Task: estimate the MS-B86bl result for Ti3MoCuNi (I4/mmm) (remark: doubtful: it includes the strain energy of another functional's geometry).
Answer: excess enthalpy over a mechanical mixture of P4/mmm Ti3MoCu2 and P4/mmm Ti3MoNi2 4.462 meV/atom

Task: estimate the PBEsol result for Ti6Mo2CuNi3 (I4mm) (remark: doubtful: the cell and its end members may not have kept one structure).
Answer: excess enthalpy over a mechanical mixture of P4/mmm Ti3MoCu2 and P4/mmm Ti3MoNi2 2.603 meV/atom

Task: estimate the LDA result for Ti6Mo2Cu3Ni (I4mm) (remark: doubtful: it includes the strain energy of another functional's geometry).
Answer: excess enthalpy over a mechanical mixture of P4/mmm Ti3MoCu2 and P4/mmm Ti3MoNi2 2.670 meV/atom